DFT results

RPBE//rev-vdW-DF2 gives the reaction NiCp(NO)(g) + 2 Al(CH3)3(g) + H2(g) → NiAl(s) + AlCp(g) + CO(g) + 1/2 N2(g) + 5 CH4(g) (remark: this method missed its lab check, putting depositions too far uphill) an electronic reaction energy of -4.33 eV, a reaction free energy with each gas at 1 bar (200 °C) of -5.91 eV, a reaction free energy with each gas at 1 bar (300 °C) of -6.26 eV and a reaction free energy with each gas at 1 bar (400 °C) of -6.58 eV.